Formula & System & Method & Remark & Result & experimental value \\
\hline
amorphous SiO2 with 4.1 OH per nm², carrying the product of O-H* + MoO2Br2 → O-MoO2Br* + HBr & H2 adsorbed, 1.45 nm² cell, gas at 10 Pa & transition-state theory on ωB97M-V//r2SCAN+rVV10 & not checked against measurements; one patch of a glass that a learned potential made; the slab has a lower form & log10 of the equilibrium fractional coverage by the intact molecule, ignoring reactions (250 °C) -7.4 & - \\
CoSi2 & A step (close-packed, with a square microfacet) on the (111) surface, fluorite structure, unreconstructed, terrace ending in a whole Si-Co-Si layer, one layer high, from the vicinal (112) surface with terraces 8.7 Å wide, second lowest-energy edge termination in PBEsol at midway chemical potentials, whose least coordinated atom is Si with 5 neighbours, stoichiometric & LDA on rescaled PBEsol geometries & such dipoles came out smaller than the few measured ones & step dipole moment per period (positive if it lowers the work function) 0.186 D & - \\
single Ni atom on free-standing graphene with a V4 pore formed by removing a C atom together with its three nearest neighbours, 6 rim atoms each capped by one H & - & r2SCAN+rVV10 & not checked against measurements; leaving the opening costs more & barrier to pass through the sheet from where it lands 0.57 eV & - \\
wurtzite-phase AlN (0001) layer between two grounded Al-terminated CoAl (001) contacts & single-domain film of 8 cation layers, abrupt interfaces, CsCl-type CoAl coherently strained to the film & r2SCAN+rVV10 & not checked against measurements & lower principal strain of the electrode to fit the film (positive if tensile) -4.7 %; higher principal strain of the electrode to fit the film (positive if tensile) -3.7 % & - \\
monolayer BN on a polar monolayer of CuBiP2Se6 & √7×√7 on 1×1 cells, rotated by 19°, the polar layer strained to fit, the polar layer's dipole towards BN, which lies on its side with the Cu & HSE06 on r2SCAN+rVV10 geometries & not checked against measurements & calculated band gap 2.2 eV & - \\
gas-phase reaction InMe2(OMe) → InHMe2 + HCHO & - & r2SCAN-D4//PBE0-D3(BJ) & not checked against measurements; the saddle lies below the separated products & activation enthalpy at 298 K (one step) 114.2 kJ/mol & - \\
diamond cubic elemental silicon & defect pair of a substitutional Al atom and the Fe interstitial (Al$_{Si}$–Fe$_{i}$), charge 0, spin 3/2, about Cs symmetry, nucleus: Si with 3 Si at 2.34 to 2.35 Å, 1 Al at 2.47 Å and 1 Fe at 2.76 Å, 2.76 Å from the atom with the most spin, mean of 2 alike & hybrid DFT (HSE06) & the isotropic part lacks core polarization & isotropic ²⁹Si hyperfine coupling a -9.47 MHz; axial ²⁹Si hyperfine coupling b (A∥ = a + 2b) -0.43 MHz & - \\
isolated copper adatom at an A step on Cu(111) & - & transition-state theory on PBEsol with r2SCAN+rVV10's prefactor & the same calculation in r2SCAN+rVV10 missed its lab check on barriers; only a scale, as the barrier is under 3 kT & rate per path of hopping on the terrace (25 °C) 1.6e+11 s⁻¹; rate per path of hopping on the terrace (100 °C) 2.7e+11 s⁻¹; rate per path of hopping on the terrace (250 °C) 4.7e+11 s⁻¹; rate per path of hopping on the terrace (400 °C) 6.5e+11 s⁻¹ & - \\
bond-cleaving attack of water, assisted by H$_{3}$PO$_{4}$, on the Si–O bond of the SiON cluster model Si(NH$_{2}$)(OH)$_{2}$-OSiH$_{3}$ in the aqueous phase & 3 additional explicit H₂O, etchant at 1 mol L⁻¹, associative reaction path & ωB97M-V/SMD//B3LYP-D4 & this method missed its lab check; in ωB97M-V/SMD it lies below a neighboring minimum, so is no barrier from that side & Gibbs energy of the second transition state relative to the separated reactants (H transfer, 25 °C) -1.1 kJ/mol; Gibbs energy of the third transition state relative to the separated reactants (H transfer, 25 °C) 11.6 kJ/mol & - \\
gaseous Hf(NMe2)3(OH)⁺ & doublet, cation of: tris(dimethylamido)(hydroxo)hafnium & ωB97X-D3(BJ) & - & largest N-Hf-O angle 119 degrees & - \\
bare C54-phase TiSi$_{2}$(001) & C atom (bonded to 2 O and C, and to Si of the surface) of intact adsorbed acetic acid, adsorbed at a surface density of 0.64 × 10¹⁴ per cm² & r2SCAN ΔSCF on r2SCAN+rVV10 geometries & its lab check passed, but had no case like this; the thin slab distorts; the surface is metastable, as it has a lower form & core-level C 1s binding energy (from the Fermi level, calibrated to one measured line) 287.28 eV & - \\
amorphous SiBCN network in which 8% of the atoms are hydrogen (simulation cell Si$_{28}$B$_{24}$N$_{54}$C$_{8}$H$_{10}$) & reaction B-N + HF → B-F + H-N of one molecule with one B-N bond, at one 1.45 Å bond picked for a low transition state and for a low product, with the attacked B bonded to 3 N, and the leaving N to 1 H and 2 B at angles of 104° and 118° to the bond & transition-state theory on r2SCAN+rVV10 & not checked against measurements; the glass is a bond-switching model; the highest of 2 saddles; the attacked bond doesn't fully break; no tunnelling or back reaction & log10 of the prefactor in s⁻¹ (including the zero-point term, 25 °C) 12.5; log10 of the prefactor in s⁻¹ (including the zero-point term, 400 °C) 12.2; log10 of the prefactor in s⁻¹ (including the zero-point term, 900 °C) 12.1 & - \\
beta-nickel monoaluminide & - & rev-vdW-DF2 & - & energy of formation -0.7 eV per atom & formation enthalpy -28.1 kcal/mol (298 K) \\
NH$_{3}$* → NH$_{2}$* + H* on Mo(110) precovered with 1.1 C$_{6}$H$_{6}$/nm² & in-plane cell area 1.75 nm² & r2SCAN+rVV10//rev-vdW-DF2 & not checked against measurements & reaction energy (each species adsorbed separately) -0.96 eV & - \\
gas-phase reaction Zn(C$_{2}$H$_{5}$)$_{2}$ + HCOOH → Zn(C$_{2}$H$_{5}$)(HCOO) + C$_{2}$H$_{6}$ & - & r2SCAN-D4//ωB97X-D3(BJ) & - & reaction enthalpy at 298 K -139.2 kJ/mol & - \\
RuCp2 adsorbed on TiN(111), with a full layer of O in the places of the next N & coverage 1.08 per nm², intact & rev-vdW-DF2 & an idealized termination; a bond of the surface opens & shortest bond from adsorbate Ru to surface Ti 2.84 Å & - \\